DFT results

Task: estimate the DFT (LDA) result for GaN (+1% uniaxial strain parallel to [11-20]).
Answer: theoretical band-gap energy 1.7 eV
Measurements on unstrained GaN (P63mc) find a band gap of 3.4 eV (bulk).

Task: estimate the PBE+U result for NaNiSiO4 (space group P2_12_12_1).
Answer: ΔE_f -2.1 eV per atom

Q: What does PBE+D3(BJ) give for MnBi2Se2Te2 (space group R3m) ((0001) plane strained biaxially by +2%)?
A: The strain perpendicular to the (0001) plane is -2.154 %.

Task: estimate the SevenNet-0 (machine-learned potential) result for ordered GaP0.5Sb0.5 (space group P-4m2) (at the lattice parameters of In2PSb).
Answer: K_0 9 GPa

Q: What does DFT-PBEsol give for PdVGeSi (space group Pm) (at the lattice parameters of PdNiGeSi)?
A: The mean nearest-neighbor separation is 2.416 Å and the average nearest-neighbor distance at the 10-coordinate V site is 2.593 Å.

Q: What does DFT-PBE give for ordered In0.125Al0.875P0.625As0.375 (space group Cm)?
A: The volumetric mass density is 3.156 g/cm³, the mean nearest-neighbor separation is 2.410 Å, the lattice constant a is 26.16 Å, the lattice constant b is 3.991 Å, the cell parameter along the c axis is 6.912 Å and the β (conventional cell) is 95.02 °.

Q: What does DFT-PBEsol give for a freestanding sheet of SnTe5?
A: The DOS within ~0.2 eV of E_F is 0.459 states/eV per atom.

Q: What does SevenNet-0 (machine-learned potential) give for HfMo2Cr (space group P2/m) (sheared by +3.38% between the [010] and [100] axes) (remark: doubtful: it relaxed to a cell whose proportions differ from the given one's by over 8%)?
A: The energy relative to the unstrained structure is 1.850 meV/atom and the shear stress is 1.074 GPa.

Q: What does DFT-r2SCAN give for NaNbO3 (space group Pm-3m)?
A: The K_0 is 199 GPa.
In experiments on NaNbO3 (Pbcm), the bulk modulus is 157.5 GPa (298 K).

Task: estimate the PET-OMat-S+D3(BJ) (machine-learned potential) result for ordered Hf0.5Zr0.5O2 (space group P2_1/m) ((001) plane strained biaxially by -0.8%).
Answer: energy relative to the unstrained structure 1.311 meV/atom and average in-plane normal stress (+ tensile, − compressive) -2.395 GPa

Q: What does SevenNet-0 (machine-learned potential) give for PbZnO2 (space group R-3m) (remark: doubtful: it includes the strain energy of another functional's geometry)?
A: The ΔE_f is -1.1 eV per atom.

Task: estimate the DFT (LDA) result for ZrTiNbN3 (space group Imm2) (-1.5% uniaxial strain parallel to [100]).
Answer: DOS within ~0.2 eV of E_F 0.407 states/eV per atom